Q: What does r²SCAN give for Ca₃Ni₆Sn₂ (Im3̄m, No. 229)?
A: The cohesive energy is 3.94 eV/atom, the states at Fermi level is 0.70 per eV per atom, the unenhanced Sommerfeld coefficient is 18.0 mJ/(mol K²), the density is 6.16 g/cm³ and the formation energy with spin-orbit coupling is -0.239 eV/atom.

Q: What does r²SCAN give for Ag₂Ba₆O (Pc, No. 7)?
A: The cohesive energy is 3.01 eV/atom, the states at Fermi level is 0.62 per eV per atom, the unenhanced Sommerfeld coefficient is 13.14 mJ/(mol K²) and the density is 4.82 g/cm³.